Computed values

MnTi3 (Immm), under 6 GPa by DFT (r2SCAN) → volume 15 Å³/atom
TiSrF6 (R-3m) by DFT-PBEsol → calculated band gap 4.4 eV
Zn2Hg2CaTe5 (R3m) by r2SCAN+D3(BJ) → energy of formation -0.6 eV/atom
LaBiO4 (I41/a) by hybrid DFT (HSE06) → calculated band gap 2.7 eV
Ti2GeC (R-3m) by DFT (r2SCAN) → resistivity from phonons at 300 K (in the basal plane) 33.01 μΩ cm, resistivity from phonons at 300 K (along c) 60.75 μΩ cm, electron-phonon coupling constant λ 0.716, electrons' mean free path at 300 K 3.456 nm; vs measured: Ti2GeC (phase not stated): resistivity 30 μΩ cm (298 K, bulk sample, RRR 3.2)
In4PSb3 (Amm2), at the lattice parameters of Ga4PSb3 by DFT (r2SCAN) → mean distance to the nearest neighbour 2.548 Å, mean distance from the In site to its 4 nearest neighbours 2.609 Å
Nb2Ca2O7 (C2/m) by DFT (r2SCAN) → lattice constant a 6.792 Å, lattice constant b 9.643 Å, lattice constant c 5.472 Å, density 3.569 g/cm³, mean distance to the nearest neighbour 1.936 Å, β of the conventional cell 101.0 °; vs measured: Nb2Ca2O7 (P21): density 4.39 g/cm³
InY3N (Pm-3m) by WC → volume 22 Å³/atom
AlSr3O4F (I4/mcm) by DFT (r2SCAN) → energy of formation -3.4 eV/atom
TaRhAu2 (P4/mmm) by PET-OMAD-S (machine-learned potential) (remark: doubtful: it relaxed to a cell whose proportions differ from the given one's by over 8%; without LO-TO splitting) → top optical phonon 168 cm-1
AlCuIr2 (Fm-3m) by HISS → density of states within about 0.2 eV of the Fermi level 0.412 states/eV per atom, mean Fermi velocity 8.545 10⁵ m/s
WTaB (Cmcm) by DFT-PBEsol → volume 13 Å³/atom
CaRuO4 (I41/a), +1% biaxial strain in the (001) plane by PBEsol+SOC → net moment 0.0 μB/atom
Zn2YSi (Amm2) by r2SCAN+SOC → density of states within about 0.2 eV of the Fermi level 0.291 states/eV per atom
InSe (C2/m) by optB88-vdW → volume 30 Å³/atom
SnSc4C2Se (P-6m2) by HISS → calculated band gap 0.0 eV
W2Mo2Si5Ge3 (I4mm) by HISS → density of states within about 0.4 eV of the Fermi level 0.064 states/eV per atom, energy of mixing from WMoGe4 and WMoSi4 in the P4/mmm structure 20.79 meV/atom
PbHgCu2S4 (I-42m), (001) in-plane biaxial strain of +2% by optB86b-vdW → calculated band gap 0.0 eV
WTa2Si6 (C222) by hybrid DFT (HSE06) → volume 14 Å³/atom
Cs3RbAs4H4 (P1) by DFT-PBEsol (remark: doubtful: it relaxed to a cell whose proportions differ from the given one's by over 8%) → longitudinal speed of sound in a polycrystal 2.238 km/s, transverse speed of sound in a polycrystal 1.270 km/s, elastic Debye temperature 140.4 K
SnGe2O6 (Ima2) by HISS → lowest optical phonon at the zone centre (negative if imaginary) -76.31 cm⁻¹
TiWMo2Si8 (Pmmm) by DFT (r2SCAN) → density 6.640 g/cm³, mean distance to the nearest neighbour 2.610 Å, lattice constant a 3.201 Å, lattice constant b 6.408 Å, lattice constant c 7.904 Å, mean distance from the Ti site to its 10 nearest neighbours 2.629 Å
ZrNbN (P4/nmm) by vdW-DF3-opt2 → energy of formation -0.9 eV/atom
ZnAu4La (F-43m) by PET-OMAD-S (machine-learned potential) → energy of formation -0.4 eV/atom